r2SCAN+rVV10 gives a surface N atom (bonded to 3 H and Si; donating 2 H bonds to N, donating an H bond to O; level with the adsorbate-free surface's top heavy atom) beside reacted acetylacetone (enol) (split into C5H7O2 (with no bond to the surface) and H (on N)) on β-Si3N4(10-10) slab terminated by 4.5 NH2 and 4.5 NH per square nanometer of surface (θ = 0.76 nm⁻²) (remark: other products may be lower) a shortest bond length N-H of 1.03 Å, a longest bond length N-H of 1.05 Å, a bond length N-Si of 1.82 Å, a shortest hydrogen-bond length from H to its acceptor (donated to N) of 1.82 Å and a hydrogen-bond length from H to its acceptor (donated to O) of 1.72 Å.